Calculated properties

PBEsol on HSE06 geometries run on wurtzite ZnO (P63mc), Os on Zn's site, charge +3, spin 1/2, about Cs symmetry, nucleus: Zn with 3 O at 1.89 to 1.97 Å, 3.11 Å from the atom with the most spin finished: ⁶⁷Zn quadrupolar coupling constant C_Q = 51.5 MHz, net unpaired spin inside the atomic Voronoi polyhedron = 0.015 electrons